Simulation summary

formula & case & theory & remark & total energy difference with respect to the polar Pca2_1 polymorph [meV per formula unit] \\
\hline
P21/c monoclinic ZrO$_{2}$ with cation-site La (6.25%) and anion-site F (3.12%) & stress-free, Zr$_{30}$La$_{2}$O$_{62}$F$_{2}$ SQS supercell, one configuration & LDA & not checked against measurements & -19.2 \\
scandium and molybdenum co-doped tetragonal-phase ZrO$_{2}$ (P42/nmc), at 6.25% and 3.12% of cation sites, respectively & stress-free, Zr$_{29}$Sc$_{2}$MoO$_{64}$ SQS supercell, one configuration & r²SCAN & the same calculation in r2SCAN+rVV10 missed its lab check & 17.4 \\
strontium and tantalum co-doped tetragonal-phase HfO$_{2}$ (P42/nmc), at 3.12% and 6.25% of cation sites, respectively & stress-free, Hf$_{29}$Ta$_{2}$SrO$_{64}$ SQS supercell, one configuration & PBEsol & the same calculation in r2SCAN+rVV10 missed its lab check; the tetragonal cell is distorted, and is tetragonal only on average & 44.6 \\
monoclinic (P21/c) Hf0.75Zr0.25O2 with Ge on 3.12% of the cation sites & stress-free, one quasi-random Hf23Zr8GeO64 cell & r²SCAN & not checked against measurements & -55.5 \\